DFT results

Task: estimate the r²SCAN+D3(BJ)-ATM result for a chalcopyrite InAgSe2(110) slab [I-42d] (12.9 Å thick film).
Answer: specific surface energy 0.44 J/m^2

Task: estimate the PBEsol result for an orthorhombic ordered Hf0.8Zr0.2N(010) slab [Immm] (9.0 Å thick film).
Answer: specific surface energy 1.76 J/m^2

Task: estimate the r2SCAN result for an orthorhombic BaCl2(001) slab (9.4 Å thick film).
Answer: specific surface energy 0.30 J/m^2

Task: estimate the PBEsol result for the (11-20) surface of rhombohedral GeSe [R3m] (11.7 Å film).
Answer: specific surface energy 0.37 J/m^2

Task: estimate the PBEsol result for a monoclinic ZnPdMg4(100) slab [C2/m] (10.0 Å thick film) (remark: doubtful: it includes the strain energy of another functional's geometry).
Answer: specific surface energy 0.94 J/m^2

Q: What does MACE-MPA-0+D3(BJ) (machine-learned potential) give for the (11-20) surface of Cd3Hg2S4Se [R3m] (6.4 Å film)?
A: The specific surface energy is 0.47 J/m^2.

Task: estimate the r2SCAN result for an antifluorite Na2Se(110) slab (4.8 Å thick film).
Answer: specific surface energy 0.37 J/m^2

Q: What does PBE+D3 give for the (010) surface of CdHgZn2S4 [Cm] (5.9 Å film) (remark: doubtful: it includes the strain energy of another functional's geometry)?
A: The specific surface energy is 0.49 J/m^2.

Task: estimate the r2SCAN result for a monoclinic BaPI(010) slab [Cc] (5.1 Å thick film) (remark: doubtful: the cells may differ in a second way, such as a distortion that only some of them made, so their differences needn't come from the stated change).
Answer: specific surface energy 0.03 J/m^2

Task: estimate the PET-MAD-S 1.6 (machine-learned potential) result for the (100) surface of Mg3F2Br4 [I4/mmm] (15.4 Å film).
Answer: specific surface energy 0.16 J/m^2

Task: estimate the PBEsol result for an orthorhombic TiGeSi(100) slab [Fdd2] (4.9 Å thick film).
Answer: specific surface energy 1.42 J/m^2

Q: What does LDA give for an orthorhombic Nb2TaCN2(010) slab [Immm] (6.6 Å thick film)?
A: The specific surface energy is 1.80 J/m^2.

Task: estimate the Stillinger-Weber (force field) result for a rhombohedral ordered Cd0.2Hg0.8S(11-20) slab [R3m] (8.3 Å thick film).
Answer: specific surface energy 0.71 J/m^2

Task: estimate the PET-MAD-S 1.6 (machine-learned potential) result for a tetragonal Ga2Zn2Na(100) slab [I4/mmm] (4.0 Å thick film).
Answer: specific surface energy 0.71 J/m^2

Q: What does PET-OMAD-S (machine-learned potential) give for a cubic RuGe(110) slab [Pm-3m] (12.7 Å thick film)?
A: The specific surface energy is 1.33 J/m^2.

Task: estimate the WC result for a chalcopyrite GaCuSe2(110) slab (9.9 Å thick film).
Answer: specific surface energy 0.46 J/m^2

Task: estimate the PBE result for the (100) surface of CaNi2As2 [I4/mmm] (4.1 Å film).
Answer: specific surface energy 0.76 J/m^2

Task: estimate the PET-OMat-S (machine-learned potential) result for an α-Co(0001) slab [P6_3/mmc] (15.9 Å thick film).
Answer: specific surface energy 2.11 J/m^2
Experiment gives Co (β (HCP), P63/mmc) a mean surface energy of 2.1 J/m².

Task: estimate the vdW-DF-cx result for the (001) surface of HfZrN2 [I41/amd] (9.0 Å film) (remark: doubtful: it includes the strain energy of another functional's geometry).
Answer: specific surface energy 1.98 J/m^2

Task: estimate the rVV10 result for a hexagonal ordered NiP0.5As0.5(11-20) slab [P-6m2] (3.5 Å thick film) (remark: doubtful: it includes the strain energy of another functional's geometry).
Answer: specific surface energy 0.62 J/m^2

Task: estimate the PBEsol result for the (11-20) surface of InGaNAs [P3m1] (7.5 Å film).
Answer: specific surface energy 0.54 J/m^2

Q: What does PBE give for the (10-10) surface of hcp Tc [P63/mmc] (9.4 Å film) (remark: doubtful: it includes the strain energy of another functional's geometry)?
A: The specific surface energy is 2.52 J/m^2.

Q: What does PBE+D3 give for a trigonal Ga3AsSb2(11-20) slab [P3m1] (4.2 Å thick film) (remark: doubtful: it includes the strain energy of another functional's geometry)?
A: The specific surface energy is 0.51 J/m^2.

Q: What does PBEsol give for a tetragonal WGeSi(110) slab [I4mm] (6.9 Å thick film)?
A: The specific surface energy is 2.21 J/m^2.